First-principles data

Compound  Space group  Functional  Result
Ba2TeCl3  P-1  r2SCAN+rVV10  ρ_calc 4.19 g cm⁻³; cohesive energy 4.38 eV/atom
Cs2LaReO6  Fm-3m  r2SCAN+rVV10  calculated band gap E_g 2.07 eV